PBEsol, harmonic run on BiAuBa2 (Fm-3m), element: Au finished: root-mean-square displacement of Au along one axis at 298 K by PBEsol = 0.218 Å